Computed values

rVV10 gives Nb2ReS6 (space group Cm) a bulk modulus of 55 GPa. DFT-PBEsol gives Mo2W5 (space group R-3m) (fixed Ta2W5 cell) a bulk modulus of 267 GPa. DFT (r2SCAN) gives Cd3PbSe4 (space group Pm-3m) (fixed Cd3PbS4 cell) a bulk modulus of 105 GPa. CAM-B3LYP gives ordered CdSe0.2Te0.8 (space group I-4m2) a bulk modulus of 44 GPa. MACE-MPA-0 (machine-learned potential) gives Ca3PbSe4 (space group P4/mmm) a bulk modulus of 48 GPa. EAM (force field) gives TiTa2Mo (space group P4/mmm) a bulk modulus of 176 GPa. PET-OMAD-S (machine-learned potential) predicts that Li2Nb2Se3S (space group P3m1) has a bulk modulus of 70 GPa. MACE-MPA-0 (machine-learned potential) gives TiVCo4 (space group F-43m) a bulk modulus of 168 GPa. DFT-PBEsol predicts that ZrTiSn2Se2 (space group P4mm) has a bulk modulus of 103 GPa. MACE-MPA-0 (machine-learned potential) gives Co3Ni5 (space group I-4m2) a bulk modulus of 221 GPa. DFT-PBEsol gives α′-Ag3In a bulk modulus of 104 GPa. SevenNet-l3i5 (machine-learned potential) gives aluminum orthoniobate (AlNbO4) (space group P2_12_12) a bulk modulus of 195 GPa.